Calculated properties

Compound & Space group & System & Functional & Remark & Result \\
\hline
molybdenum (Mo) & Im$\bar{3}$m & Cu_Mo + B_i defect complex, 108-site supercell, pair distance 1.87 Å, no shared host neighbors, B coordinated to 5 Mo & DFT-r2SCAN & - & minimum B-Mo distance 2.09 Å \\
threefold-coordinated Si atom bonded to two Si and one O, close to the interface of HfO$_2$/SiO$_2$ on Si(001) & - & 0.6 Å into the Si from interface 1, the upper (001) face of Si against SiO2, total charge 0, reaction: Si• + H2 → Si-H + H & RPBE & one path at one site in one model; the same calculation in HSE06 missed its lab check & ΔE of reaction, isolated reactants to isolated products 1.26 eV \\
wurtzite GaN & P63mc & Be on Ga's site next to Be on Ga's site, charge -1, spin 1/2, about Cs symmetry, nucleus: Ga with 4 N at 1.93 to 1.96 Å, 1.94 Å from the atom with the most spin, mean of 2 alike & PBEsol on HSE06 geometries & - & e²qQ/h for ⁶⁹Ga 11.3 MHz; Voronoi spin population of the atom -0.002 electrons \\
V_Ga near the interface of pseudomorphic Al$_{0.25}$Ga$_{0.75}$N on GaN(0001) & - & 3.5 Å into Al$_{0.25}$Ga$_{0.75}$N from interface 2, N-face GaN (000$\bar{1}$) / Al$_{0.25}$Ga$_{0.75}$N, 4-fold N coordination & DFT-HSE06 & one site in one model; a metastable level; the defect moves or rebonds away from this site; includes a wider rearrangement of the stack; this method missed its lab check; includes rebonding & ε$_{vert}$(+3→+2) − E$_{VBM}$(GaN) 2.03 eV; E$_{rel}$ (q: +3 → +2, after the vertical transition) 1.08 eV; ε$_{vert}$(+2→+3) − E$_{VBM}$(GaN) -0.16 eV; E$_{rel}$ (q: +2 → +3, after the vertical transition) 1.11 eV; ΔQ between the relaxed geometries of charge states +3 and +2 4.3 amu^½ Å \\
SiF$_2$I$_2$ adsorbed on the (110) facet of tetragonal-phase MoSi$_2$ terminated by molybdenum and silicon & - & - & rev-vdW-DF2 & this method missed its lab check on binding energies & harmonic ΔG$_{ads}$ at 200 °C, 10 Pa -0.85 eV; harmonic ΔG$_{ads}$ at 300 °C, 10 Pa -0.59 eV; harmonic ΔG$_{ads}$ at 400 °C, 10 Pa -0.33 eV \\
transition state of the gas-phase silylation Cu(iPr-amd) + Si2Cl6 → Cu(SiCl3) + SiCl3N(C(CH3)(NCH(CH3)2))(CH(CH3)2) & - & singlet path; iPr-amd: N,N'-diisopropylacetamidinate & ωB97X-D3(BJ) & - & absolute value of the imaginary frequency 75 cm⁻¹; additional inter-reactant Cu–Cl bond distance 2.20 Å; Mayer bond order of the extra copper–chlorine bond connecting the two reactant fragments 0.65; Hirshfeld group charge Q of the atoms originating from the first reactant 0.39 e \\
β-ZrF$_4$(100) slab & - & ligand transfer F* + SiHCl(CH3)2 → H* + SiFCl(CH3)2, which hands H to a top Zr atom (originally bonded to 6 F), surface unit cell of 1.54 nm² & transition-state theory on r2SCAN+rVV10 & this method missed its lab check on barriers; a lower path may exist; the products lie above the transition state & log10 r (r in s⁻¹ per free site) from the gas phase at 1 Torr, 150 °C -3.9; log10 r (r in s⁻¹ per free site) from the gas phase at 1 Torr, 250 °C -3.2; log10 r (r in s⁻¹ per free site) from the gas phase at 1 Torr, 350 °C -2.8; common logarithm of the elementary-step rate constant in s⁻¹ at 150 °C, referenced to the adsorbed state 0.9; common logarithm of the elementary-step rate constant in s⁻¹ at 250 °C, referenced to the adsorbed state 3.0; common logarithm of the elementary-step rate constant in s⁻¹ at 350 °C, referenced to the adsorbed state 4.4 \\
bare tetragonal SrTiO3(001), TiO2-ended & - & ordered monolayer of the alcohol C4H10O (R-OH → RO* + H*, R = butyl, H* on a surface anion) & rev-vdW-DF2 & this kind of calculation missed its lab check; at one density or more, protons moved, so the layer isn't quite the equation's product & more stable of the coverages 3.3 and 4.95 by energy per molecule 3.30 molecules/nm² \\
reaction SiH$_2$Cl$_2$* → SiH$_2$Cl* + Cl* on Ru/Si-terminated CsCl-type RuSi(110) with 2.1 trimethylenemethane (tmm) per nm² preadsorbed & - & 0.97 nm² cell, tmm: trimethylenemethane & r2SCAN+rVV10//rev-vdW-DF2 & not checked against measurements; the surface itself rearranges; the layer rearranges into a higher form than its reference, and a lower one may exist; an adsorbed state may be short-lived; it may split as it lands & ΔE$_r$ (each adsorbed species calculated separately) -0.51 eV \\
Sn-doped monoclinic Hf$_{0.5}$Zr$_{0.5}$O$_2$ (P21/c) with 6.25% of cation sites substituted & - & ε$_{xx}$ = ε$_{yy}$ = +2% referred to the polar phase's (001) plane, this phase's own lowest-energy orientation, one SQS realization, Hf$_{15}$Zr$_{15}$Sn$_2$O$_{64}$ & DFT-PBEsol & not checked against measurements & energy relative to the polar o-phase (Pca2_1) film -80.1 meV per formula unit \\
amorphous In-Ga oxide (In:Ga = 1:2) & - & Ga atom (with a share of the trapped electrons; neighbours O at 1.90, 1.91 and 1.95 Å; nearest metal In at 2.69 Å; 1.46 Å from the defect) at an O vacancy holding one H (charge -1; as H on metal; the missing O was bonded to 1 In and 2 Ga; nearest metals Ga at 1.5 Å, In at 1.6 Å, Ga at 2.3 Å, Ga at 3.3 Å and In at 3.4 Å) & DFT-r2SCAN & such values missed their lab check; a learned potential made the glass; metals trap two of the electrons, and in HSE06 such forms are almost never as stable as charge +1 & ⁷¹Ga quadrupole coupling constant (C_Q) -18.5 MHz; EFG asymmetry parameter η 0.79 \\
silicon carbodiimide nitride (Si$_2$CN$_4$) & Aea2 & iridium incorporated on the carbon sublattice (IrC) & DFT-HSE06 & - & zero-phonon line (ZPL) for electron capture at q = 0 3.42 eV; lattice reorganization energy λ (e⁻ capture, initial q = 0) 0.93 eV; emission peak energy for radiative electron capture in charge state 0 2.48 eV; free-to-bound emission linewidth at room temperature (electron capture in charge state 0) 0.70 eV \\
HfZrO4 & Pc & C on O's site, on the O site with 2 Hf + 2 Zr neighbours at a mean 2.19 Å, net spin 1 μB at charge +3 and 0 μB at charge +2 & DFT-HSE06 & it has rearranged away from the named sites; the host also self-traps holes; such barriers missed their lab check, and real ones can be far lower & ΔE$_b$ for hole capture, q = +2 (classical, from potential energy curves along the configuration coordinate) 0.73 eV; ΔE$_b$ for h⁺ capture (Marcus), initial charge state +2 0.74 eV \\
gas-phase dissociative ionization e⁻ + Sc(OH)(OEt)2 → Sc(OH)(OEt)⁺ + OEt + 2 e⁻ & - & - & ωB97M-V//ωB97X-D3(BJ) & not checked against measurements; a structure keeps a stray imaginary mode & 0 K thermochemical limit for the reaction 10.58 eV \\
OH adsorbed on bare Ag(111) & - & coverage 0.87 per nm², intact & r2SCAN+rVV10 & - & Q$_{Bader}$(adsorbate), net -0.61 e; adsorbate-induced work-function shift, Δφ -0.19 eV; absolute Hirshfeld spin moment of the adsorbate 0.00 μ_B \\
substitutional Ga on an Hf site near the amorphous HfO$_2$/amorphous In$_3$GaZn$_2$O$_8$ interface & - & at a depth of 5.8 Å in amorphous HfO$_2$ from interface 2, 6-fold coordinated by O & DFT-HSE06 & one site in one model; involves a charge at which the stack's own anions bond to each other; this method missed its lab check & effective electron correlation energy, U_eff, of the defect in charge state 0 -0.70 eV \\
the gas-phase oxidative addition MoBr4 + HI → MoHBr4I & - & - & ωB97M-V on a saddle from the learned potential OrbMol-v2 & not checked against measurements; DFT didn't confirm this saddle & electronic energy change from the separated reactants to the transition structure on the singlet potential energy surface 131.8 kJ/mol; electronic energy of the transition state with respect to the separated reactants, triplet pathway 148.5 kJ/mol \\
reaction Rh(EtCp)(chd)* → Rh(cyclo[CH2CHCHCHCHCH])(EtCp)* + H* on Rh(100) & - & chd: 1,3-cyclohexadiene & RPBE//rev-vdW-DF2 & a lower path, on which other bonds change too, may exist; the reactant is unbound in this method, so this means little & activation energy from the adsorbed reactant 0.85 eV \\
cuprite (dicopper oxide) & - & zinc–vacancy defect pair (ZnCu–VO), lowest-energy configuration for each charge state & DFT-HSE06 & not checked against measurements & variation in defect formation energy with Fermi level at the top of the valence band, charge state -1, isotropic volume change of -1.5% -134 meV; variation in defect formation energy with Fermi level at the top of the valence band, charge state -1, isotropic volume change of +1.5% 111 meV; formation energy relative to the unstrained crystal at -2% biaxial strain in the (001) plane, most stable orientation, defect charge -1, Fermi energy at the valence band edge -121 meV; formation energy relative to the unstrained crystal at +2% biaxial strain in the (001) plane, most stable orientation, defect charge -1, Fermi energy at the valence band edge -74 meV; E$_{form}$(ε = -1%) − E$_{form}$(ε = 0), uniaxial σ ∥ [110], q = -1, E$_F$ = E$_V$, lowest-energy orientation -44 meV; E$_{form}$(ε = +1%) − E$_{form}$(ε = 0), uniaxial σ ∥ [110], q = -1, E$_F$ = E$_V$, lowest-energy orientation -28 meV \\
bare Co(0001) & - & O atom (in CO; bonded to C) of reacted COS (split into CO (on Co) and S (on Co)), coverage 1.19 per nm² & RPBE ΔSCF on r2SCAN+rVV10 geometries & its lab check passed, but had no case like this; other products may be lower & O 1s BE (vs. E$_F$, one-point calibration to experiment) 530.72 eV \\
monoclinic hafnium dioxide & - & tin–titanium defect pair (SnHf–TiHf), charge -1, spin 1/2, about C1 symmetry, nucleus: Sn with 6 O at 2.02 to 2.20 Å, part of the defect, 3.18 Å from the atom with the most spin & r2SCAN on HSE06 geometries & the isotropic part lacks core polarization & ¹¹⁹Sn isotropic hyperfine parameter -644 MHz; A$_{dip}$(¹¹⁹Sn) (A∥ = A$_{iso}$ + 2A_dip) -1.08 MHz \\
wurtzite AlN with Be on 4.17% of the cation sites and Ti on 4.17% of the cation sites & - & stress-free, one quasi-random Al44Be2Ti2N48 cell, single domain & DFT (LDA) & not checked against measurements & e33 1.72 C/m2; e31 -0.62 C/m2; e15 -0.31 C/m2; effective e$_{31}$ of a clamped film -1.20 C/m2 \\
OsSi & Pm-3m & free-standing 1.03 nm thick (100) film, 7 atomic layers, both faces Si-terminated, 300 K, current along [010], by projection on atomic spheres & DFT-r2SCAN & magnetic here, unlike the bulk, perhaps spuriously; functionals differ widely on its moments & G$_{layer}$/G$_{total}$ (ballistic, layer 1 from the top, Si) 13.3 %; G$_{layer}$/G$_{total}$ (ballistic, layer 2 from the top, Os) 22.5 %; G$_{layer}$/G$_{total}$ (ballistic, layer 3 from the top, Si) 5.1 %; G$_{layer}$/G$_{total}$ (ballistic, layer 4 from the top, Os) 18.3 % \\
polar orthorhombic ZrO$_2$ (S.G. 29, Pca21), 3.12% O site vacancies, uncompensated & - & sharing the in-plane lattice of the polar phase's (001) film at -2% biaxial strain, in the orientation where its own energy is lowest, Zr$_{32}$O$_{62}$ computational cell & r2SCAN+rVV10 & not checked against measurements & pseudocubic lattice parameter, shortest axis 4.962 Å; b$_{pc}$ (a$_{pc}$ ≤ b$_{pc}$ ≤ c$_{pc}$) 5.163 Å; longest cell edge in the pseudocubic setting 5.282 Å \\
homogeneous gas-phase protolytic reaction between Mo(NH$_2$)Cl$_3$ and NH$_3$ producing Mo(NH$_2$)$_2$Cl$_2$ and HCl & - & - & r2SCAN-D4//ωB97X-D3(BJ) & the same calculation in ωB97M-V missed its lab check on transition metals' reaction enthalpies & heat of reaction ΔH at 298 K 58.6 kJ/mol \\
gas-phase dissociative ionization e⁻ + Y(NH2)(NMe2)2 → Y(NMe2)2 + NH2⁺ + 2 e⁻ & - & - & PBE0-D3(BJ)//ωB97X-D3(BJ) & not checked against measurements & 0 K thermochemical limit for the reaction 15.08 eV \\
1T-ZrS$_2$ (monolayer, free-standing), defect: Sb adatom & - & - & dielectric-dependent range-separated hybrid r2SCAN & such values missed their lab check & E(0/-) - E$_{VBM}$ 2.30 eV; E$_{CBM}$ - E(0/-) 0.56 eV; vacuum-referenced (0/-1) charge transition level -5.21 eV \\
amorphous oxide of Ga and Zn in the atomic ratio 1:2 & - & Zn atom (bonded to 4 O at 1.91 to 2.07 Å), defect-free, melt-quenched sample 3 & r2SCAN with semicore states & such values missed their lab check; a learned potential made the glass; the sign means little, as η is near 1 & QCC C_Q for Zn-67 25.3 MHz \\
free-standing graphene membrane with a 21.8° 5-7 tilt grain boundary and one Cl atom & - & at its landing spot on the sheet & r2SCAN+rVV10 & - & frozen-sheet ν̃_harm of the highest guest mode 199 cm⁻¹; 2nd highest guest harmonic frequency in the rigid-sheet approximation 130 cm⁻¹; 3rd highest guest harmonic frequency in the rigid-membrane approximation 100 cm⁻¹ \\
hafnium diboride (HfB$_2$) & P6/mmm & Bi impurity, chemical potentials bounded by the elemental phases or spontaneous vacancy formation, competing compounds not considered & PBEsol on r2SCAN geometries & the same calculation in r2SCAN missed its lab check; may not be converged with the cell's size; this route is in doubt & activation energy for Hf-vacancy-mediated diffusion at equilibrium under Hf-rich conditions, referenced to the most stable site 10.61 eV; activation energy for Hf-vacancy-mediated diffusion at equilibrium under B-rich conditions, referenced to the most stable site 7.38 eV \\
wurtzite beryllia & P6$_3$mc & boron–boron defect pair (BBe–BBe), charge 0, C1 symmetry, local vibrational mode: the highest of 2, mainly a stretch of O-B & PBEsol at r2SCAN's lattice & its lab check passed, but had no case like this & harmonic wavenumber ν̃ 1176 cm⁻¹ \\
amorphous oxide of In and Zn in the atomic ratio 5:1 & - & O atom (bonded to 4 In; 3.66 Å from the defect) at interstitial H (charge -1; as H on metal; nearest metals In at 1.8 Å, In at 2.2 Å, In at 2.8 Å, In at 3.0 Å and In at 3.3 Å) & LAK on r2SCAN geometries & such values missed their lab check; a learned potential made the glass; the structure isn't a minimum in HSE06; usually not the lowest form at this charge & ¹⁷O quadrupole coupling constant (C_Q) 3.21 MHz \\